Task: estimate the HSE result for an N atom (bonded to 4 Ga at 1.88 to 1.98 Å; 3.2 Å from the defect's centre; 1.6 Å into the GaN from the interface at the Ga face (0001) of GaN) at an N vacancy with added F (charge +2; 1.6 Å into the GaN from the interface at the Ga face (0001) of GaN) in a stack of pseudomorphic Al0.25Ga0.75N on GaN(0001) (remark: one small model of the interface; the alloy is an ordered stand-in).
Answer: intrinsic-atomic-orbital (IAO) charge of N (ground state) -0.85 e